ZnNi2O4 [Fd-3m] / PBEsol / D(E) averaged from about 0.4 eV below to about 0.4 eV above E_F: 0.533 states/eV per atom / near-E_F spin polarization: 83.11 % / largest local magnetic moment (spin contribution): 0.769 μ_B
pyrite-type PdSe2, uniaxial strain ∥ [001]: +2.4% / r2SCAN / D(E) averaged from about 0.4 eV below to about 0.4 eV above E_F: 0.539 states/eV per atom
RuCo2NiSi8 [Cm], under an applied pressure of 12 GPa / r2SCAN+rVV10 / D(E) averaged from about 0.4 eV below to about 0.4 eV above E_F: 0.301 states/eV per atom
VMo4Si10 [I4/mmm], uniaxial strain ∥ [001]: +1.6% / SCAN / D(E) averaged from about 0.4 eV below to about 0.4 eV above E_F: 0.185 states/eV per atom / strain energy: 4.761 meV/atom / uniaxial stress (tension positive): 6.873 GPa